Computed values

Calculations on hexagonal Mg2Cu (space group P6_3/mmc) (same cell size and shape as Mg2Pd) with r2SCAN+rVV10 yield a DOS near E_F (about ±0.2 eV) of 0.283 states/eV per atom. Calculations on Li2WOF5 (space group Cm) with WC yield a DOS near E_F (about ±0.2 eV) of 0.581 states/eV per atom. With HSE12s, we obtain for cubic tantalum carbide (shear strain of +1.5% between the [001] and [110] directions) a DOS near E_F (about ±0.2 eV) of 0.256 states/eV per atom, an average v_F of 11.69 10⁵ m/s, an energy relative to the unstrained structure of 1.666 meV atom⁻¹ and a τ_shear of 3.310 GPa. With SCAN+rVV10, we obtain for tetragonal BaAuAgGe2 (space group I-4m2) a DOS near E_F (about ±0.2 eV) of 0.341 states/eV per atom. Calculations on tetragonal HfZrAuAg (space group P4mm) with HISS yield a DOS near E_F (about ±0.2 eV) of 0.408 states/eV per atom and an average v_F of 5.433 10⁵ m/s. With HSE06 hybrid DFT, we obtain for hexagonal Zr2Mo3N5 (space group P-6m2) a DOS near E_F (about ±0.2 eV) of 0.369 states/eV per atom. With r2SCAN meta-GGA, we obtain for rhombohedral In5PSb4 (space group R3m) (biaxially strained by +1.5% in the (0001) plane) a DOS near E_F (about ±0.2 eV) of 0.045 states/eV per atom, an energy relative to the unstrained structure of 4.402 meV atom⁻¹ and an average in-plane stress (σ_xx + σ_yy)/2 (tensile > 0) of 1.378 GPa. Calculations on Ti (space group P6/mmm) with r2SCAN-L yield a DOS near E_F (about ±0.2 eV) of 0.915 states/eV per atom and an average v_F of 2.040 10⁵ m/s.